r²SCAN gives Ru₂Ni in #139 a resistivity ρ at 300 K of 12.3 micro-ohm cm.